| Compound | System | Theory | Remark | Result |
|---|---|---|---|---|
| reaction Ni(CH2CHCH2)(Cp)* → Ni(Cp)* + CH2CHCH2* on Si-terminated NiSi2(111) | - | rev-vdW-DF2 | DFT didn't follow the whole path | stretched Ni-C bond length in the TS geometry (bond breaking) 2.82 Å; ν_imag of the transition state (magnitude, slab frozen) 89 1/cm; net atomic Bader charges summed over the adsorbate in the transition state -0.74 e; ZPVE correction to the forward barrier height -0.05 eV |
| reaction Ni(EtCp)* + O* → Ni* + cyclo[C(CH2CH3)(O)CHCHCHCH]* on Ni(111) | - | rev-vdW-DF2 | close to its periodic image, so may depend on the cell's size; DFT didn't follow the whole path | stretched Ni-C bond length in the TS geometry (bond breaking) 5.19 Å; C–O distance in the transition state, forming bond 1.87 Å; ν_imag of the transition state (magnitude, slab frozen) 305 1/cm; net atomic Bader charges summed over the adsorbate in the transition state -0.99 e; ZPVE correction to the forward barrier height -0.09 eV |
| reaction Ni(CH2CHCH2)(Cp)* → Ni(Cp)* + CH2CHCH2* on Al/Ni-terminated NiAl(110) precovered with 12.8 Al per nm² | lateral cell area: 0.94 nm² | rev-vdW-DF2 | DFT didn't follow the whole path | stretched Ni-C bond length in the TS geometry (bond breaking) 1.97 Å; ν_imag of the transition state (magnitude, slab frozen) 74 1/cm; net atomic Bader charges summed over the adsorbate in the transition state -0.65 e; ZPVE correction to the forward barrier height -0.07 eV |